{"formula": "hafnium zirconate", "sg": "Cmmm, #65", "case": "(001) in-plane biaxial strain of -1.5%", "xc": "DFT (PBE)", "strain energy [meV atom⁻¹]": 6.453, "half-trace of the in-plane stress tensor (compression negative) [GPa]": -5.269}
{"formula": "TaV2C3", "sg": "P-6m2", "xc": "DFT (PBEsol)", "density of electronic states g(E) within roughly 0.4 eV on either side of the Fermi level [states/eV per atom]": 0.565}
{"formula": "BaSr2Zr3O9", "sg": "P4/mmm, #123", "xc": "mBJ", "directionally averaged hole effective mass (harmonic mean) [m_e]": 1.742}
{"formula": "In2NP", "sg": "R-3m", "xc": "DFT (PBEsol)", "formation energy [eV/atom]": 0.2}
{"formula": "WMoSe2Te2", "sg": "P3m1, #156", "xc": "r2SCAN meta-GGA", "remark": "doubtful: it includes the strain energy of another functional's geometry", "formation energy [eV/atom]": -0.4}
{"formula": "cobalt(II) chromite", "sg": "F-43m, #216", "observed": "CoCr2O4 (spinel, Fd-3m): saturation moment per atom 0.0257 μB (4 K)", "xc": "DFT (PBEsol)", "net magnetization [μB per atom]": 0.8}
{"formula": "rock-salt SnS", "sg": "Fm-3m", "case": "-1% biaxial strain in the (001) plane", "observed": "unstrained SnS (orthorhombic, Pnma): density 5.08 g/cm³", "xc": "DFT (PBEsol)", "crystal density [g cm⁻³]": 5.418, "average nearest-neighbour interatomic distance [Å]": 2.837, "minimum first-shell distance around S [Å]": 2.837, "d_max from S to its first coordination shell [Å]": 2.871, "out-of-plane strain ε⊥ for the (001) orientation [%]": 0.184}
{"formula": "CdZnSSe", "sg": "R3m, #160", "xc": "DFT (PBE)", "average volume per atom [Å³ per atom]": 25}
{"formula": "Be2ZnH6", "sg": "C222, #21", "xc": "r2SCAN meta-GGA", "formation energy [eV/atom]": 0.0}
{"formula": "Al4Se3S", "sg": "P3m1, #156", "case": "using the Ga4Se3S cell parameters", "xc": "PBE+D3(BJ)", "electron band mass [m_e]": 0.44}
{"formula": "BeZnO2", "sg": "P3m1, #156", "case": "(0001) in-plane biaxial strain of -0.75%", "xc": "DFT (PBE)", "calculated band-gap energy [eV]": 2.1}
{"formula": "Ni2In-type dirubidium sulfide", "sg": "P63/mmc, #194", "xc": "DFT (PBEsol)", "calculated smallest valence-to-conduction band gap at the same k-point [eV]": 2.044}
{"formula": "Sc2GeSiO7", "sg": "Cm, #8", "case": "(001) in-plane biaxial strain of +0.8%", "xc": "DFT (PBE)", "remark": "doubtful: it includes the strain energy of another functional's geometry", "strain energy [meV atom⁻¹]": -2.324}
{"formula": "SnAg2Ga", "sg": "Fm-3m, #225", "case": "external pressure of 12 GPa", "xc": "DFT-LDA", "average volume per atom [Å³ per atom]": 17}
{"formula": "Ru2CoNi", "sg": "Fm-3m, #225", "case": "external pressure of 6 GPa", "xc": "DFT (PBEsol)", "remark": "doubtful", "density of electronic states g(E) within roughly 0.2 eV on either side of the Fermi level [states/eV per atom]": 1.444}
{"formula": "Sc2AgTiN4", "sg": "P-6m2, #187", "case": "(0001) in-plane biaxial strain of -1%", "xc": "PET-OMAD-S (machine-learned potential)", "strain energy [meV atom⁻¹]": 2.396, "half-trace of the in-plane stress tensor (compression negative) [GPa]": -3.148}
{"formula": "WSTe", "sg": "P-6m2, #187", "case": "+2.4% [11-20] uniaxial strain", "xc": "MACE-MPA-0+D3(BJ) (machine-learned potential)", "average volume per atom [Å³ per atom]": 21}
{"formula": "Ta3Nb3Pb2", "sg": "R32, #155", "case": "under biaxial strain of +2.4% in the (0001) plane, other dimensions fixed", "xc": "DFT (PBE)", "density of electronic states g(E) within roughly 0.2 eV on either side of the Fermi level [states/eV per atom]": 1.055, "strain energy [meV atom⁻¹]": 19.88, "half-trace of the in-plane stress tensor (compression negative) [GPa]": 6.969}
{"formula": "HfZrAl3C4", "sg": "P-6m2, #187", "xc": "PET-OMat-S (machine-learned potential)", "remark": "without LO-TO splitting", "highest-frequency Γ mode without LO–TO splitting [cm^-1]": 784}
{"formula": "GeSi11", "sg": "P3m1, #156", "xc": "GFN1-xTB (tight binding)", "directionally averaged hole effective mass (harmonic mean) [m_e]": 0.364}
{"formula": "2H-SiC", "sg": "P63mc", "case": "+0.75% biaxial strain in the (0001) plane", "xc": "r2SCAN meta-GGA", "lowest zone-centre optic mode frequency (negative when imaginary) [cm^-1]": 270.1}
{"formula": "Sr2HfZrO6", "sg": "P4/mcc, #124", "case": "under biaxial strain of +1.5% in the (001) plane, other dimensions fixed", "xc": "RPBE", "calculated band-gap energy [eV]": 3.8}
{"formula": "MnZnO2", "sg": "Pm, #6", "case": "using the CoZnO2 cell parameters", "xc": "DFT (PBEsol)", "average nearest-neighbour interatomic distance [Å]": 1.933, "mean Mn-site bond distance (CN = 4) [Å]": 1.969}
{"formula": "Al3N2As", "sg": "Imm2", "xc": "SCAN", "density of electronic states g(E) within roughly 0.2 eV on either side of the Fermi level [states/eV per atom]": 0.144}
{"formula": "Ge2Si", "sg": "I-4m2, #119", "case": "(110) in-plane biaxial strain of -1%", "xc": "rev-vdW-DF2", "remark": "doubtful", "electron band mass [m_e]": 0.26}
{"formula": "Cu2GeSiO6", "sg": "R3", "xc": "MACE-MPA-0 (machine-learned potential)", "formation energy [eV/atom]": -1.5}
{"formula": "TaSi3C4", "sg": "P3m1", "xc": "GFN1-xTB (tight binding)", "bulk elastic modulus [GPa]": 180}
{"formula": "Ge2SiN4", "sg": "Pm, #6", "case": "+1% [010] uniaxial strain", "xc": "PET-OMAD-S+D3(BJ) (machine-learned potential)", "average volume per atom [Å³ per atom]": 12}
{"formula": "Pb3CdSn2Te6", "sg": "Amm2", "case": "-3% biaxial strain in the (100) plane", "xc": "DFT (PBE)", "d_max from Te to its first coordination shell [Å]": 3.245, "out-of-plane strain ε⊥ for the (100) orientation [%]": 0.486}
{"formula": "Lu2ScMg9", "sg": "P-3m1, #164", "xc": "PW91", "density of electronic states g(E) within roughly 0.4 eV on either side of the Fermi level [states/eV per atom]": 0.800}
{"formula": "Ba2SrZr2SnO9", "sg": "P3m1, #156", "case": "(0001) in-plane biaxial strain of +2%", "xc": "DFT (PBEsol)", "remark": "doubtful: it includes the strain energy of another functional's geometry", "strain energy [meV atom⁻¹]": 24.11}
{"formula": "Ge2C3", "sg": "R3m, #160", "case": "under biaxial strain of -2.25% in the (0001) plane, other dimensions fixed", "xc": "r2SCAN+rVV10", "density of electronic states g(E) within roughly 0.2 eV on either side of the Fermi level [states/eV per atom]": 0.114, "strain energy [meV atom⁻¹]": 15.92, "half-trace of the in-plane stress tensor (compression negative) [GPa]": -10.40}